Simulation summary

According to PBEsol, B2 IrGa has a GH of 54.93 GPa, an E_Hill of 153.3 GPa, a C11 of 291.3 GPa, a C12 of 222.2 GPa, a C44 of 74.91 GPa and a Hill-averaged Poisson ratio of 0.396.

According to PET-OMat-S (machine-learned potential), ZrZnCu4 (F-43m) has a GH of 52.52 GPa, an E_Hill of 138.3 GPa, a C11 of 173.0 GPa, a C12 of 102.3 GPa, a C44 of 68.49 GPa and a Hill-averaged Poisson ratio of 0.317.

According to PET-OMat-S (machine-learned potential), AgSr2LaSe4 (P2/m) has a GH of 19.33 GPa, an E_Hill of 50.77 GPa, a Hill-averaged Poisson ratio of 0.314, a speed of sound (longitudinal, polycrystalline) of 3.682 km s⁻¹, a transverse elastic wave velocity in the polycrystal of 1.919 km s⁻¹ and a Debye temperature ΘD from the average sound velocity of 207.6 K.

According to PET-MAD-S 1.6 (machine-learned potential), Ta2NbAsP2 (Cc) has a GH of 102.2 GPa, an E_Hill of 255.1 GPa, a highest Γ-point phonon frequency of the simulation cell of 383.2 cm⁻¹, a formation energy referenced to the Fdd2 phases of Nb3AsP2 and Ta3AsP2 of 0.889 meV/atom, a Hill-averaged Poisson ratio of 0.248 and a speed of sound (longitudinal, polycrystalline) of 5.516 km s⁻¹.